DFT results

wurtzite AlN, S_N–B_Al center, charge 0, spin 1/2, about Cs symmetry, nucleus: N with 1 B at 1.60 Å and 3 Al at 1.90 to 1.93 Å, 1.6 Å from the atom with the most spin, mean of 2 alike by PBEsol on HSE06 geometries (remark: this charge is never the stable one) → ¹⁴N isotropic hyperfine coupling constant 15.5 MHz, dipolar hyperfine coupling T of ¹⁴N (A∥ = A_iso + 2T) 1.52 MHz, CQ(¹⁴N) 1.53 MHz, ∫(ρ↑ − ρ↓) dV over the atom's Voronoi cell 0.042 electrons
h-BN [P63/mmc], Mg on B's site next to N on B's site, at the measured lattice, charge 0, spin 1/2, about C1 symmetry, nucleus: N with 3 B at 1.43 to 1.44 Å, 2.87 Å from the atom with the most spin by HSE → ¹⁴N isotropic hyperfine coupling constant 1.24 MHz, dipolar hyperfine coupling T of ¹⁴N (A∥ = A_iso + 2T) 1.82 MHz, CQ(¹⁴N) -0.28 MHz, asymmetry parameter η 0.65, ∫(ρ↑ − ρ↓) dV over the atom's Voronoi cell 0.033 electrons, atomic s spin population ρs (PAW sphere) 0.001 electrons